Calculated properties

Within RPBE//rev-vdW-DF2, cyclo[C(CH2)CCHCHCH] adsorbed on Si-terminated ZrSi2(021) (axes c < a < b) (remark: the same calculation in rev-vdW-DF2 missed its lab check) is found to have an E_form using CH₄ gas and H₂ gas as references of 7.56 eV. V_Si near the fully strained Si₀.₅Ge₀.₅/Si(001) heterointerface (0.7 Å into the Si from interface 1, at a site bonded to 1 Ge + 3 Si, Fermi level at the VBM of Si0.5Ge0.5, against Si) was studied in HISS (remark: one site in one model; the defect moves or rebonds away from this site; not checked against measurements), where its formation energy (q = -1) equals 4.35 eV and its formation energy (q = -2) equals 5.13 eV. Within r2SCAN+rVV10//rev-vdW-DF2, CH₃C(CH₃)N on Ni/Si-terminated NiSi(111) (remark: the same calculation in rev-vdW-DF2 missed its lab check) is found to have an energy of formation from CH₄(g), NH₃(g) and H₂(g) of 1.79 eV. O vacancy near the amorphous SiO₂/amorphous InGaZnO₄ interface (model 2) (z = 2.3 Å into a-InGaZnO₄ (z = 0 at interface 1), bonding neighbors: 1 Ga, 1 In, 1 Zn, E_F = 0 at the a-InGaZnO₄ VBM, O₂ molecules as chemical potential reference) was studied in HSE06 (remark: one site in one model; not checked against measurements), where its formation energy (q = +1) equals 2.00 eV. Within HSE06 (relaxed in HSE06), a substitutional nitrogen impurity (N_O) in amorphous In-Ga-Zn-O of composition In:Ga:Zn = 4:1:1 (Fermi level at the conduction band edge, reference states ½N₂ and ½O₂, oxygen site with original nearest neighbors Ga (1.98 Å) and In (2.11, 2.23, 2.43 Å)) (remark: a learned potential made the glass; not checked against measurements, and a related check on crystals missed; one site in one model) is found to have a defect formation energy, q = +1 of 5.67 eV, a defect formation energy, q = 0 of 5.11 eV and a defect formation energy, q = -1 of 4.37 eV. Mo(NH₂)(HF) adsorbed on the Mo/N-terminated (001) surface of β-Mo₂N was studied in optB88-vdW//rev-vdW-DF2 (remark: the same calculation in rev-vdW-DF2 missed its lab check; some starts fell apart, so it may be short-lived), where its E_form using solid Mo and HF, NH₃ and H₂ gases as references equals -0.18 eV. Within rev-vdW-DF2, HCO on Si-terminated CoSi₂(111) (remark: this method missed its lab check) is found to have an energy of formation from CH₄(g), H₂O(g) and H₂(g) of 1.42 eV. interstitial O in amorphous InGaZnO4 (at a site where it rests at charge 0 as a peroxide ion, with O bonded to Ga at 1.84 Å, In at 2.18 Å, and O bonded to Zn at 1.98 Å, Zn at 2.02 Å, Fermi level at the conduction band minimum, against ½O2) was studied in HSE06 (remark: a learned potential made the glass; not checked against measurements, and a related check on crystals missed; one site in one model), where its defect formation energy, q = 0 equals 1.04 eV and its defect formation energy, q = -2 equals -0.94 eV. Within rev-vdW-DF2, SiClOC(CH₃)(CHC(CH₃)(O)) on the Si-terminated IrSi(011) surface (b < a < c) (remark: this method missed its lab check) is found to have a formation energy relative to CH₄(g), H₂O(g), SiH₄(g), HCl(g) and H₂(g) of 0.80 eV. Within HSE06, interstitial H near the interface of pseudomorphic Si on Si0.75Ge0.25(001) (1.3 Å into the Si from interface 1, bonded to 2 Si at charge +1, bonded to 1 Si at charge -1, Fermi level at the VBM of Si0.75Ge0.25, against H2 molecules) (remark: one site in one model; not checked against measurements) is found to have a formation energy (q = +1) of 1.01 eV, a formation energy (q = 0) of 1.71 eV and a formation energy (q = -1) of 2.18 eV. SiH₂F adsorbed on the Mo(321) surface was studied in r2SCAN+rVV10//rev-vdW-DF2 (remark: the same calculation in rev-vdW-DF2 missed its lab check), where its energy of formation from HF(g), SiH₄(g) and H₂(g) equals -4.08 eV. Within optB88-vdW//rev-vdW-DF2, CoH(PF₂) on Al/Co-terminated CoAl(110) (remark: the same calculation in rev-vdW-DF2 missed its lab check; some starts fell apart, so it may be short-lived) is found to have an E_form using solid Co and HF, PH₃ and H₂ gases as references of -2.06 eV. SiFI on tetragonal WSi₂(112) with Si termination was studied in optB88-vdW//rev-vdW-DF2 (remark: the same calculation in rev-vdW-DF2 missed its lab check), where its ΔE_f [HF(g)/SiH₄(g)/HI(g)/H₂(g) reference] equals -2.75 eV. N on O's site in amorphous In-Zn oxide (In:Zn = 1:5) (at an O site originally bonded to Zn at 2.00 Å, Zn at 2.11 Å, In at 2.15 Å, In at 2.21 Å, Fermi level at the conduction band minimum, against ½N2 and ½O2) was studied in HSE06 (remark: a learned potential made the glass; not checked against measurements, and a related check on crystals missed; a single hole may be bound too weakly; one site in one model), where its defect formation energy, q = 0 equals 4.72 eV. Within rev-vdW-DF2, CH₂C(C)CC adsorbed on the Ru(0001) surface (remark: this method missed its lab check) is found to have an E_form using CH₄ gas and H₂ gas as references of 5.75 eV. N on O's site in amorphous Ga-Zn oxide (Ga:Zn = 5:1) (at an O site originally bonded to Ga at 1.83 Å, Ga at 1.84 Å, Ga at 1.92 Å, Fermi level at the conduction band minimum, against ½N2 and ½O2) was studied in HSE06 (relaxed in HSE06) (remark: a learned potential made the glass; not checked against measurements, and a related check on crystals missed; one site in one model), where its defect formation energy, q = +1 equals 6.79 eV, its defect formation energy, q = 0 equals 4.78 eV and its defect formation energy, q = -1 equals 2.73 eV.